Cu2ZnSnTe3Se (Cm, no. 8), CB electrons | r2SCAN + spin-orbit coupling (remark: The undoped crystal's own electrons and holes change the coefficient by 10 μV/K or more up to 10¹⁹ per cm³ at 300 K, up to 10²⁰ at 600 K and up to 10²⁰ at 900 K, and the second set's often at heavier doping and lower temperature too. Those values, of which some even have their sign reversed, hang on the overlap, and on giving electrons and holes the same relaxation time. r2SCAN can close a real gap. HSE06 gives these bands a gap of 0.27 eV) | S (600 K, doping 1e+18 cm⁻³): -8 μV/K | S (600 K, doping 1e+19 cm⁻³): -18 μV/K | S (600 K, doping 1e+20 cm⁻³): -79 μV/K | S (600 K, doping 1e+21 cm⁻³): -48 μV/K
EuCrO4 (I4_1/amd, no. 141) | r2SCAN meta-GGA | computed energy gap: 0.00 eV